When antisite S on the Zn sublattice (S_Zn) in 2H-ZnS is calculated with hybrid DFT (HSE06), the (1-/2-) CTL above the VBM is 2.23 eV and the (1-/2-) CTL below the CBM is 1.20 eV.

We ran r2SCAN+rVV10 with HSE06 band edges on a vacancy on the Pa sublattice (V_Pa) in PaRbS₃ [Pm-3m] and found that its (1+/0) CTL above the VBM is 0.48 eV, its (1+/0) CTL below the CBM is 1.64 eV, its (0/1-) CTL above the VBM is 0.72 eV, its (0/1-) CTL below the CBM is 1.40 eV, its (1-/5-) CTL above the VBM is 0.99 eV and its (1-/5-) CTL below the CBM is 1.14 eV.

When the (10-12) surface of V5P3 [P63/mcm] (ending in P over V) is calculated with DFT (r2SCAN), the E_surf is 1.59 J/m^2.

When PdCaF₄ [I4/mcm] is calculated with DFT (r2SCAN), the energy above the hull (EAH) is 8 meV/atom, the E_coh is 4.44 eV per atom and the ρ_calc is 4.59 g/cm^3. Experimentally, PdCaF4 (I4/mcm) has a density of 4.59 g/cm³ (KBrF4 type, pycnometry).

When a vacancy on the Rh sublattice (V_Rh) in Rh₂Ti₂SbAs [Pm] (lattice site 1a (0.24 0 1.0), growth environment most favourable for its incorporation) is calculated with r2SCAN with HSE06 band edges (remark: further charges may be stable), the midgap formation energy is 1.82 eV.

We ran DFT (r2SCAN) on Be on Ga's site next to Mg on Ga's site in wurtzite GaN [P63mc] and found that its metastable (0/1-) CTL above the VBM is 0.08 eV.

We ran r2SCAN+rVV10 on SrAgTeI [R-3m] and found that its layer exfoliation energy is 10.9 meV Å⁻², its exfoliation energy per atom is 26 meV/atom, its monolayer ionization energy is 5.67 eV and its single-layer electron affinity is 3.38 eV.

When Mo incorporated on the As sublattice (Mo_As) in NbO₅As [P4/n] is calculated with r2SCAN with HSE06 band edges (remark: further charges may be stable), the ZPL for capture of a valence-band hole (initial charge state 0) is 3.94 eV, the Franck–Condon shift for hole capture at charge 0 is 0.84 eV, the average vibrational quantum for hole capture by a center of charge 0 is 96 meV, the lower bound on the Huang–Rhys factor S for hole capture in charge state 0 is 8.8, the ΔE_b (classical, nonradiative hole capture, q = 0) is 2.84 eV and the free-to-bound emission peak (radiative hole capture, initial q = 0) is 3.09 eV.

When the (101) TiIn₂O₅ surface [Pnma] (terminated by TiO₂ over InO, from the bulk band edges) is calculated with DFT (r2SCAN), the IP is 7.05 eV.

When a neutral Al vacancy in Mn4Al11 [P-1] (site 2i at 0.07 0.84 0.32, Al-rich) is calculated with DFT (r2SCAN), the defect formation energy is 1.07 eV.

We ran DFT (r2SCAN) on O migration by the interstitial mechanism in GaAs [F-43m] (zinc-blende, charge 0) and found that its migration energy (E_m) for three-dimensional transport is 1.64 eV.

We ran r2SCAN+rVV10 on SO₃ [P2₁/c] and found that its nearest-neighbour S–O distance is 1.41 Å.